Relaxed structures from a DFT study of interstitial H near the interface of orthorhombic Hf0.5Zr0.5O2(100) on amorphous Al2O3

They can include metastable forms and reference structures, such as a clean host or a free molecule. Learned potentials proposed many of the starting structures, and made any amorphous part.

A periodic cell (Al108HHf50O362Zr50, charge +1), relaxed in HSE06:
571
Lattice="11.3553 11.343 0 -11.2586 11.343 0 0 0 24.4208" pbc="T T T"
O -4.151 15.307 0.045
O -7.692 8.176 0.118
O 3.613 8.174 0.114
O -3.771 8.674 0.105
O 7.525 8.686 0.11
O -6.83 10.782 0.096
O 4.482 10.78 0.092
O -5.056 12.943 0.093
O 6.258 12.939 0.098
O 7.159 15.303 0.054
O 1.381 3.392 0.17
O -2.68 6.104 0.168
O 1.424 14.74 0.158
O -6.559 15.839 0.23
O 4.751 15.837 0.237
O -2.636 17.456 0.168
O -1.233 10.073 0.391
O 10.071 10.075 0.392
O -0.172 6.456 0.517
O -9.505 10.988 0.524
O 1.807 10.992 0.513
O -2.275 13.533 0.495
O 9.037 13.532 0.502
O -0.125 17.804 0.517
Zr -4.9 11.112 0.938
Zr 6.418 11.103 0.929
Zr -2.434 4.249 1.144
Zr 4.144 6.383 1.051
Zr -9.348 12.981 1.13
Zr 1.95 12.987 1.122
Zr -2.401 15.598 1.137
Zr 4.194 17.73 1.053
Zr -0.206 8.31 1.222
Zr -0.159 19.658 1.225
Hf 1.077 5.065 1.415
Hf 3.241 9.731 1.45
Hf 1.13 16.413 1.407
Hf -3.75 7.214 1.5
Hf -8.064 9.733 1.46
Hf -1.396 11.96 1.542
Hf 9.919 11.962 1.55
Hf -5.722 14.388 1.462
Hf 5.595 14.388 1.463
Hf -3.711 18.561 1.503
O -7.483 13.173 1.806
O 3.824 13.168 1.806
O -3.159 10.96 1.962
O 8.152 10.966 1.966
O -0.659 4.056 2.084
O 1.531 8.618 2.075
O -0.614 15.408 2.066
O 1.581 19.952 2.075
O -5.38 6.19 2.239
O 5.921 6.192 2.237
O -1.859 7.929 2.417
O -1.814 19.276 2.422
O 0.413 1.151 2.492
O 2.795 5.654 2.522
O -6.225 10.221 2.465
O 5.077 10.23 2.463
O 0.455 12.493 2.478
O 2.845 16.991 2.523
O -3.958 14.765 2.558
O 7.356 14.765 2.569
O -7.456 8.006 2.737
O 3.852 8.015 2.737
O -5.208 12.568 2.706
O 6.103 12.574 2.715
O 1.627 3.41 2.789
O -2.938 5.676 2.796
O 1.677 14.747 2.768
O -2.898 17.021 2.792
O -0.76 10.3 2.878
O -0.708 21.643 2.878
O 0.382 6.426 3.094
O -4.21 8.551 3.1
O 7.092 8.562 3.1
O -8.662 10.955 3.118
O 2.639 10.956 3.105
O 0.428 17.758 3.099
O -1.869 13.127 3.203
O 9.443 13.124 3.216
O -6.379 15.303 3.213
O 4.932 15.296 3.217
Zr -2.522 9.66 3.701
Zr 8.789 9.662 3.701
Zr -6.917 11.984 3.72
Zr 4.378 11.99 3.681
Zr -0.133 14.257 3.736
Zr -0.151 2.898 3.777
Zr 2.113 7.434 3.783
Zr 2.156 18.777 3.786
Zr -4.711 5.143 3.853
Zr -4.672 16.481 3.859
Hf 3.076 4.093 4.114
Hf -1.419 6.381 4.071
Hf -5.982 8.655 4.085
Hf 5.319 8.669 4.088
Hf -10.505 10.904 4.103
Hf 0.801 10.887 4.093
Hf -3.705 13.194 4.072
Hf 7.618 13.19 4.075
Hf 3.124 15.429 4.104
Hf -1.38 17.72 4.068
O -3.566 11.126 4.641
O 7.723 11.134 4.635
O -8.065 13.375 4.633
O 3.212 13.362 4.638
O -1.277 4.35 4.67
O -5.847 6.621 4.71
O 5.462 6.635 4.707
O 0.965 8.87 4.66
O -1.263 15.688 4.654
O 1.005 20.213 4.656
O 0.157 1.293 5.13
O 2.424 5.838 5.124
O -2.082 8.113 5.087
O -6.612 10.396 5.117
O 4.682 10.422 5.119
O 0.189 12.642 5.106
O 2.478 17.17 5.128
O -2.038 19.455 5.087
O -4.315 14.886 5.18
O 7.007 14.895 5.194
O 1.327 3.556 5.414
O -3.194 5.839 5.378
O -7.743 8.126 5.383
O 3.566 8.134 5.387
O -5.446 12.645 5.373
O 5.833 12.661 5.418
O 1.321 14.924 5.361
O -3.158 17.182 5.379
O -0.912 10.376 5.452
O 10.382 10.381 5.45
O -0.168 6.583 5.811
O -4.676 8.865 5.799
O 6.636 8.879 5.798
O -9.208 11.1 5.833
O 2.091 11.115 5.836
O -2.417 13.379 5.825
O 8.9 13.389 5.833
O 4.41 15.639 5.838
O -6.898 15.656 5.839
O -0.123 17.927 5.804
Zr 1.838 13.169 6.344
Zr -2.516 4.107 6.409
Zr 4.239 6.373 6.406
Zr -0.3 8.634 6.41
Zr -4.808 10.903 6.386
Zr 6.535 10.893 6.396
H 4.179 12.431 6.446
Zr -9.298 13.137 6.407
Zr -2.507 15.432 6.404
Zr 4.283 17.71 6.405
Zr -0.248 19.986 6.403
Hf 0.98 5.156 6.727
Hf -3.54 7.425 6.713
Hf -8.048 9.7 6.742
Hf 3.245 9.698 6.749
Hf -1.329 11.943 6.732
Hf 10.04 11.973 6.732
Hf -5.761 14.222 6.744
Hf 5.651 14.3 6.741
Hf 1.015 16.51 6.718
Hf -3.486 18.77 6.71
O 3.84 12.965 7.181
O -0.708 4.003 7.315
O -5.22 6.242 7.255
O 6.087 6.284 7.264
O 1.53 8.61 7.319
O -3.008 10.823 7.329
O 8.317 10.854 7.329
O -7.472 13.072 7.309
O -0.659 15.331 7.293
O 1.584 19.936 7.303
O 0.466 1.125 7.738
O 2.743 5.684 7.709
O 0.465 12.452 7.708
O 2.789 17.004 7.715
O -1.78 7.958 7.762
O -6.256 10.208 7.796
O 5.05 10.233 7.787
O -3.993 14.765 7.752
O 7.362 14.782 7.774
O -1.727 19.304 7.762
O -2.847 5.688 7.992
O -7.404 7.956 8.002
O 3.905 7.97 8.009
O -5.115 12.501 8.042
O 1.7 14.695 8.001
O -2.797 17.02 7.981
O -0.61 21.556 8.041
O 1.623 3.402 8.061
O -0.675 10.2 8.05
O 6.163 12.543 8.065
O 7.179 8.536 8.445
O 0.442 17.638 8.445
O 0.396 6.307 8.454
O -4.137 8.51 8.453
O -8.61 10.815 8.499
O 2.703 10.815 8.511
O -1.856 13.128 8.483
O 9.468 13.122 8.492
O -6.346 15.334 8.489
O 4.957 15.302 8.469
Zr -4.66 5.169 9.028
Zr 2.139 7.381 9.02
Zr -0.147 14.204 9.036
Zr -4.614 16.496 9.008
Zr 2.179 18.735 9.011
Zr -0.179 2.868 9.059
Zr -2.465 9.701 9.1
Zr 8.858 9.715 9.093
Zr -6.864 11.924 9.052
Zr 4.478 11.865 9.133
Hf -10.472 10.818 9.305
Hf 0.834 10.793 9.294
Hf 3.118 4 9.375
Hf -1.406 6.39 9.358
Hf 5.409 8.548 9.412
Hf -5.917 8.577 9.409
Hf -3.649 13.191 9.427
Hf 7.674 13.189 9.432
Hf 3.158 15.367 9.358
Hf -1.363 17.735 9.354
O -5.924 6.53 9.826
O 5.397 6.529 9.835
O 0.957 8.808 9.94
O 3.268 13.305 9.865
O 0.999 20.156 9.926
O -1.223 4.367 10.003
O -3.576 11.172 9.988
O 7.72 11.171 9.982
O -8.047 13.311 9.951
O -1.165 15.708 9.989
O 2.471 5.731 10.243
O 2.506 17.086 10.241
O 0.209 1.195 10.307
O 0.277 12.531 10.265
O -4.209 14.936 10.339
O -1.991 8.112 10.422
O 7.075 14.928 10.352
O -1.942 19.46 10.416
O -3.231 5.883 10.548
O -6.55 10.333 10.51
O 4.772 10.311 10.514
O -3.171 17.227 10.542
O -0.982 10.431 10.645
O 10.318 10.435 10.639
O 1.32 3.48 10.728
O -7.765 8.062 10.663
O 3.546 8.054 10.673
O -5.507 12.692 10.726
O 1.38 14.827 10.683
O 5.792 12.671 10.75
O -4.504 8.9 10.999
O 6.808 8.893 11.007
O -0.171 6.611 11.185
O -9.183 10.927 11.195
O 2.15 10.933 11.19
O -2.347 13.365 11.163
O 8.945 13.364 11.173
O -6.881 15.574 11.236
O 4.415 15.576 11.214
O -0.123 17.956 11.174
Zr -9.376 12.901 11.538
Zr 1.932 12.905 11.5
Zr 4.111 6.271 11.648
Zr 4.154 17.622 11.639
Zr -2.675 4.16 11.662
Zr -0.237 8.754 11.662
Zr 6.539 10.85 11.733
Zr -4.787 10.858 11.709
Zr -2.624 15.498 11.653
Zr -0.188 20.1 11.655
Hf 0.805 5.052 11.902
Hf 0.858 16.396 11.875
Hf -3.424 7.418 11.968
Hf -3.37 18.754 11.968
Hf -7.912 9.537 12.121
Hf 3.395 9.527 12.133
Hf -1.248 11.95 12.184
Hf 10.068 11.958 12.187
Hf -5.932 14.068 12.243
Hf 5.384 14.083 12.235
O -5.4 6.845 12.335
O 5.912 6.844 12.342
O -0.795 15.468 12.644
O -0.854 4.123 12.662
O 2.36 5.931 12.735
O -2.862 10.683 12.721
O 8.45 10.68 12.72
O 3.462 13.33 12.739
O 2.403 17.273 12.726
O 1.516 8.539 12.796
O -7.846 13.322 12.776
O 1.56 19.881 12.79
O 0.392 1.646 12.934
O 0.447 12.993 12.898
O -4.147 14.713 12.961
O 7.157 14.725 12.971
O -2.99 5.708 13.099
O -1.625 8.088 13.134
O -0.173 10.357 13.116
O -2.94 17.044 13.097
O -1.573 19.428 13.129
O -0.13 21.699 13.114
O -6.098 9.786 13.177
O 5.213 9.788 13.178
O -5.158 12.247 13.22
O 6.161 12.253 13.23
O -7.488 7.701 13.429
O 3.823 7.703 13.439
O -3.916 8.255 13.831
O 7.397 8.255 13.833
O -1.874 1.972 13.911
O 1.365 3.88 13.912
Al -5.678 7.801 13.891
Al 5.636 7.799 13.896
O -8.43 10.438 13.905
O 2.881 10.435 13.913
O -1.815 13.316 13.903
Al -0.279 14.327 13.935
O 1.419 15.219 13.9
Al -0.338 2.984 13.954
Al 2.16 18.503 14.05
Al 2.115 7.16 14.059
Al -2.633 9.506 14.091
Al 8.68 9.505 14.093
O -6.846 15.144 14.143
O 4.46 15.139 14.128
Al 2.886 2.908 14.2
Al 1.208 9.915 14.207
Al 2.935 14.242 14.176
Al 1.254 21.257 14.203
Al -3.326 14.068 14.363
Al 7.973 14.069 14.372
O 0.316 6.376 14.47
O 0.367 17.719 14.468
Al -3.621 5.745 14.75
Al -1.122 7.361 14.747
Al -3.57 17.086 14.747
Al -1.071 18.702 14.743
O -5.377 6.079 14.786
O 5.935 6.081 14.792
Al -4.855 11.669 14.85
Al 6.454 11.675 14.86
Al -7.091 9.944 15.018
Al 4.218 9.943 15.025
Al 4.477 5.177 15.207
Al 4.524 16.513 15.199
O 1.59 8.425 15.296
O -3.527 10.546 15.275
O 7.784 10.55 15.274
O 2.808 17.155 15.348
O 1.639 19.768 15.291
O -3.208 4.144 15.417
Al 0.967 4.968 15.41
O 2.759 5.816 15.356
O -1.266 9.058 15.403
O -3.156 15.484 15.41
Al 1.019 16.31 15.4
O -1.216 20.4 15.401
O -6.032 8.523 15.491
O 5.281 8.525 15.494
O -4.247 13.15 15.494
O 7.052 13.157 15.508
O 2.39 13.433 15.534
O -0.5 3.875 15.591
O -10.527 10.975 15.643
O 0.781 10.973 15.645
O -8.927 13.453 15.56
O -0.446 15.215 15.578
O -2.383 6.606 15.734
O -2.331 17.947 15.731
O -6.241 11.319 15.81
O 5.068 11.317 15.816
O -8.065 9.931 16.534
O 3.243 9.931 16.541
Al -9.6 12.245 16.517
Al 1.714 12.243 16.511
Al -0.288 9.965 16.595
Al -0.239 21.308 16.594
Al -1.935 3.993 16.661
Al -1.881 15.337 16.651
O 4.446 4.898 16.958
Al -5.184 8.149 17
Al 6.127 8.149 17.003
Al 2.21 8.637 16.96
Al -3.093 10.305 16.971
Al 8.214 10.306 16.971
O 4.494 16.236 16.951
Al 2.259 19.98 16.955
O 1.166 5.234 17.227
Al -3.922 13.336 17.191
Al 7.381 13.336 17.203
O 1.215 16.576 17.222
O -2.224 2.331 17.279
O -3.448 8.629 17.334
O 7.863 8.629 17.332
O -2.171 13.675 17.266
O -4.658 6.461 17.426
O -1.489 10.906 17.448
O 9.818 10.904 17.449
O -4.605 17.804 17.427
Al 2.92 5.66 17.489
Al -6.966 10.999 17.499
Al 4.343 11 17.503
Al 2.969 17.002 17.483
Al -2.751 6.881 17.68
Al -2.699 18.223 17.675
O 0.472 1.383 17.759
O 3.087 7.379 17.78
O 0.715 9.166 17.816
O -3.948 11.645 17.765
O 7.358 11.643 17.767
O 0.527 12.729 17.752
O 3.137 18.721 17.774
O 0.765 20.508 17.814
O -5.959 9.419 17.929
O 5.351 9.418 17.933
O -8.47 11.975 17.86
O 2.842 11.981 17.857
O -4.806 14.572 17.89
O 6.496 14.571 17.905
Al -5.316 16.206 17.91
Al 5.986 16.206 17.913
O -2.322 5.08 17.992
O -2.268 16.422 17.985
Al -1.193 1.204 18.202
Al -1.139 12.552 18.19
O -0.98 7.149 18.268
O -0.93 18.493 18.265
Al 0.212 5.85 18.603
Al 0.261 17.193 18.598
O -6.201 11.641 19.006
O 5.108 11.642 19.009
Al -9.618 12.421 19.181
Al 1.69 12.423 19.178
O 3.099 5.34 19.307
Al 0.041 8.335 19.313
O 3.149 16.683 19.302
Al 0.091 19.677 19.312
O 1.21 6.997 19.495
Al -4.373 11.447 19.476
Al 6.936 11.447 19.478
O 1.26 18.338 19.491
Al -6.316 9.218 19.613
Al 4.993 9.216 19.616
O -3.331 6.808 19.725
O -5.404 16.286 19.674
O 5.902 16.288 19.678
O -3.281 18.149 19.724
O -1.132 2.095 19.775
O 1.662 2.833 19.757
O -0.464 4.722 19.774
Al 3.051 7.241 19.766
O -8.092 9.197 19.841
O 3.217 9.198 19.844
O -1.086 13.436 19.765
O 1.71 14.177 19.754
O -0.415 16.065 19.771
Al 3.1 18.584 19.762
O -6.322 7.479 19.872
O 4.986 7.478 19.873
Al -2.273 5.134 19.959
O -10.783 11.181 19.99
O 0.523 11.184 19.987
Al -2.223 16.477 19.957
O -1.476 8.9 20.146
O -2.519 11.5 20.065
O 8.794 11.503 20.058
O -1.428 20.243 20.145
Al 3.086 15.221 20.247
O -3.194 3.695 20.321
Al 3.037 3.876 20.251
Al -5.005 6.463 20.349
Al 6.303 6.461 20.347
O -6.823 14.177 20.332
O 4.485 14.178 20.334
O -3.146 15.039 20.317
Al 0.064 3.186 20.412
O -4.91 10.017 20.364
O 6.4 10.016 20.366
Al -6.821 12.422 20.446
Al 4.485 12.423 20.447
O -4.471 12.977 20.366
O 6.839 12.975 20.371
Al 0.11 14.527 20.405
O -8.5 11.88 20.514
O 2.807 11.882 20.512
Al -4.996 14.725 20.47
Al 6.312 14.725 20.471
Al -2.679 13.307 20.641
Al 8.629 13.308 20.646
Al -1.071 10.592 20.668
Al 10.237 10.591 20.669
Al -9.256 10.235 20.752
Al 2.05 10.237 20.75
O 0.822 8.937 20.978
O 0.871 20.278 20.979
Al -2.405 7.697 21.145
Al -2.357 19.04 21.144
O -1.989 5.993 21.566
O -1.939 17.337 21.564
O 3.033 7.168 21.811
O 3.083 18.512 21.812
O 2.494 4.29 21.942
O 2.542 15.635 21.938
O -3.566 8.714 22.04
O 7.742 8.712 22.043
O -6.265 11.644 21.972
O 5.04 11.645 21.972
O 0.194 2.752 22.124
O -4.891 6.262 22.087
Al -4.996 10.297 22.114
Al 6.307 10.3 22.113
O 0.238 14.096 22.118
O -4.844 17.606 22.084
O -5.046 14.876 22.283
O 6.264 14.875 22.287
Al 0.264 8.114 22.414
O -8.528 10.091 22.423
O 2.779 10.092 22.422
O -1.021 10.557 22.421
O 10.284 10.558 22.422
O -2.542 13.409 22.412
O 8.768 13.408 22.417
Al 0.313 19.457 22.416
O 0.463 6.356 22.451
O 0.511 17.7 22.452
Al 2.121 5.9 22.649
O -6.013 8.892 22.569
O 5.293 8.893 22.566
Al 2.17 17.244 22.646
Al -7.716 8.549 22.807
Al 3.59 8.549 22.803
Al 1.77 2.974 22.917
O -1.446 7.982 22.907
Al 1.815 14.318 22.908
O -1.398 19.326 22.907
Al -4.715 7.783 23.117
Al 6.59 7.784 23.116
Al -7.628 11.481 23.106
Al 3.676 11.482 23.107
Al -1.251 6.001 23.291
Al -1.204 17.346 23.29
Al -1.135 2.468 23.428
Al -2.467 9.577 23.409
Al 8.841 9.577 23.409
O -3.894 10.863 23.405
O 7.415 10.866 23.399
O -8.544 12.939 23.396
O 2.762 12.944 23.391
Al -3.993 13.848 23.38
Al -1.091 13.814 23.423
Al 7.317 13.848 23.384
Al -5.209 16.333 23.407
Al 6.101 16.332 23.413
O -1.273 4.225 23.783
O 0.805 8.936 23.84
Al 0.234 10.675 23.824
O -1.232 15.572 23.778
O 0.852 20.281 23.841
Al 0.282 22.018 23.826
O -0.176 1.09 24.236
O -0.128 12.436 24.231
O -5.385 6.687 24.342
O 5.922 6.689 24.34
O 2.422 5.827 24.377
O 2.475 17.172 24.375
